Formula	Symmetry	Functional	Result
CLa3Te	Pnma, No. 62	r2SCAN+rVV10	stiffness coefficient c11 73.5 GPa; stiffness coefficient c12 37.2 GPa; stiffness coefficient c13 39.0 GPa; stiffness coefficient c22 107 GPa; stiffness coefficient c23 32.0 GPa; stiffness coefficient c33 89.3 GPa
Na2O10UW2	P-1, No. 2	r2SCAN	stiffness coefficient c11 61.6 GPa; stiffness coefficient c12 46.5 GPa; stiffness coefficient c13 35.5 GPa; stiffness coefficient c22 184 GPa; stiffness coefficient c23 63.9 GPa; stiffness coefficient c33 131 GPa
ordered YSb0.75As0.25	Cmmm, No. 65	r2SCAN+rVV10	stiffness coefficient c11 125 GPa; stiffness coefficient c12 20.4 GPa; stiffness coefficient c13 62.2 GPa; stiffness coefficient c22 168 GPa; stiffness coefficient c23 20.9 GPa; stiffness coefficient c33 123 GPa
Nb2PdW	Cmmm, No. 65	r2SCAN	stiffness coefficient c11 314 GPa; stiffness coefficient c12 183 GPa; stiffness coefficient c13 177 GPa; stiffness coefficient c22 335 GPa; stiffness coefficient c23 132 GPa; stiffness coefficient c33 351 GPa
PdAl	P213	r2SCAN	stiffness coefficient c11 273 GPa; stiffness coefficient c12 113 GPa; stiffness coefficient c44 69.7 GPa
Ga5RhSc3	Amm2, No. 38	r2SCAN	stiffness coefficient c11 165 GPa; stiffness coefficient c12 49.3 GPa; stiffness coefficient c13 75.4 GPa; stiffness coefficient c22 181 GPa; stiffness coefficient c23 63.3 GPa; stiffness coefficient c33 201 GPa
Ga2Pt2SrZn	P-3m1, No. 164	r2SCAN	stiffness coefficient c11 178 GPa; stiffness coefficient c12 106 GPa; stiffness coefficient c13 48.4 GPa; stiffness coefficient c33 109 GPa; stiffness coefficient c44 19.7 GPa; stiffness coefficient c14 10.4 GPa
Ag2InSr2	C2/c, No. 15	r2SCAN	stiffness coefficient c46 1.4 GPa
C8H22Br2Si3	C2/c, No. 15	r2SCAN+rVV10	stiffness coefficient c11 17.3 GPa; stiffness coefficient c12 4.8 GPa; stiffness coefficient c13 4.7 GPa; stiffness coefficient c22 17.2 GPa; stiffness coefficient c23 5.4 GPa; stiffness coefficient c33 14.4 GPa
AlH4KO14P4	P-1, No. 2	r2SCAN+rVV10	stiffness coefficient c24 -18.6 GPa; stiffness coefficient c25 -3.3 GPa; stiffness coefficient c26 -11.4 GPa; stiffness coefficient c34 -15.1 GPa; stiffness coefficient c35 2.5 GPa; stiffness coefficient c36 -22.3 GPa
SbSc6Te2	Pnma, No. 62	r2SCAN	stiffness coefficient c44 53.4 GPa; stiffness coefficient c55 42.8 GPa; stiffness coefficient c66 60.2 GPa
Ga2Mg2Zn	Amm2, No. 38	r2SCAN	stiffness coefficient c44 20.0 GPa; stiffness coefficient c55 11.5 GPa; stiffness coefficient c66 23.8 GPa
uranic oxide (UO3)	P212121, No. 19	r2SCAN	stiffness coefficient c44 34.8 GPa; stiffness coefficient c55 47.4 GPa; stiffness coefficient c66 97.1 GPa
Mn3O7Zn	R-3, No. 148	r2SCAN+U+rVV10	stiffness coefficient c15 2.8 GPa
Pd2PtSe6	C2/m, No. 12	r2SCAN+rVV10	stiffness coefficient c46 5.0 GPa
CoGa	C2/m	r2SCAN	stiffness coefficient c11 257 GPa; stiffness coefficient c12 114 GPa; stiffness coefficient c13 87.8 GPa; stiffness coefficient c22 197 GPa; stiffness coefficient c23 145 GPa; stiffness coefficient c33 278 GPa